DFT results

With r2SCAN-D4//ωB97X-D3(BJ), we obtain for the gas-phase dissociation Ru(Me-amd)(CO) → Ru(CO) + Me-amd (Me-amd: N,N'-dimethylacetamidinato) (remark: not checked against measurements) a bond dissociation energy (BDE) at 0 K of 3.36 eV.

With CCSD(T)//ωB97X-D3(BJ), we obtain for the gas-phase dissociation RhFCl → RhCl + F (remark: not checked against measurements) a bond dissociation energy (BDE) at 0 K of 4.05 eV.

Calculations on the dissociation of MoH$_{2}$F$_{2}$ into MoHF$_{2}$ and H in the gas phase with ωB97M-V//ωB97X-D3(BJ) (remark: not checked against measurements; a ground state's spin is unsure) yield a bond dissociation energy (BDE) at 0 K of 2.58 eV.

Calculations on the dissociation of SnClBr$_{3}$ into SnClBr$_{2}$ and Br in the gas phase with B2GP-PLYP-D3(BJ)//ωB97X-D3(BJ) (remark: not checked against measurements) yield a bond dissociation energy (BDE) at 0 K of 2.95 eV.